Sc2Mn3Co (C2/m, #12) / r2SCAN / largest local moment 3.31 Bohr magnetons / μ_0M 0.30 T / absolute DOS spin polarization at E_F 4 % / FM stabilisation energy against the most favourable competing order -106 meV per magnetic atom